Computed values

Na$_2$LuBiTe$_4$ in P2/m was studied in r2SCAN+rVV10, where its shear modulus μ equals 21 GPa and its Young's modulus equals 53 GPa.
Within r2SCAN meta-GGA, the (001) facet of Sr$_3$Ru$_5$O$_{15}$(O$_2$) in P$\bar{1}$ is found to have a VBM depth below vacuum of 4.81 eV.